Within r²SCAN, Co3ZnN (space group Pm-3m) is found to have a volume of 10.3 A^3/atom. TlI (space group Cmcm) was studied in HSE06+D3, where its calculated minimum direct band gap equals 2.55 eV and its mass density equals 7.43 g cm⁻³. Measurements on it find a band gap of 2.79 eV and a density of 7.09 g/cm³ (specific gravity). Within r²SCAN, hexagonal TaHf2AlN4 (space group P63mc, No. 186) is found to have a rigidity modulus of 143 GPa and a Young's modulus E of 360 GPa. Within HSE06, rhombohedral BiAs3O6 (space group R-3m, No. 166) is found to have a calculated minimum direct band gap of 4.82 eV, a calculated SOC-corrected band gap of 4.34 eV, a mass density of 4.63 g cm⁻³ and a decomposition energy (negative if stable) of 28 meV/atom. the trigonal Au14Ba13Sb14(0001) surface (space group P-3, No. 147) was studied in r²SCAN, where its vacuum work function equals 1.53 eV. tetragonal GaFe5B2 (space group I4/mcm, No. 140) was studied in r²SCAN, where its bulk modulus equals 183 GPa. Within r²SCAN+rVV10, rhombohedral Pa3TlO8 (space group R-3m, No. 166) is found to have a rigidity modulus of 42 GPa and a Young's modulus E of 110 GPa. orthorhombic Ni2TaTe2 (space group Pnma, No. 62) was studied in r²SCAN, where its mass density equals 8.84 g cm⁻³, its decomposition energy (negative if stable) equals 12 meV/atom, its cohesive energy equals 4.75 eV atom⁻¹ and its N(E_F) equals 0.48 per eV per atom. Within r²SCAN+rVV10, the trigonal ordered Ge0.25Si0.75(0001) surface (space group P-3m1, No. 164) is found to have a surface energy per unit area of 1.42 J m⁻². Within r²SCAN, FeCoSb (space group F-43m) is found to have a mass density of 8.15 g cm⁻³, a decomposition energy (negative if stable) of 139 meV/atom, a cohesive energy of 4.01 eV atom⁻¹ and a N(E_F) of 0.21 per eV per atom. Within r²SCAN, the monoclinic Ni2Co5(112) surface (space group C2/m, No. 12) (remark: on (112), S nearest to Co and Ni, H to Co) is found to have a dissociation barrier of adsorbed H2S (r2SCAN) of 0.11 eV and a r²SCAN transition state energy for dissociative chemisorption of H2S of -0.55 eV. tetragonal ZnBi2O4 (space group P42/mbc, No. 135) was studied in HSE06, where its calculated band gap E_g equals 3.58 eV. Within r²SCAN, the monoclinic NbHfO3N(110) surface (space group P21, No. 4) is found to have a surface energy per unit area of 1.56 J m⁻². Within r²SCAN+U, rhombohedral MoAl3O6 (space group R32, No. 155) is found to have a bulk modulus of 239 GPa. rhombohedral Al8Ni7Sr (space group R3m, No. 160) (compare: mixture) was studied in RPBE against the same mixture relaxed again, where its RPBE energy relative to the mixture of competing phases equals 41 meV/atom. W8Mo2N11 (space group Cmmm) was studied in r²SCAN, where its mass density equals 12.49 g cm⁻³, its cohesive energy equals 6.48 eV atom⁻¹ and its N(E_F) equals 0.253 per eV per atom.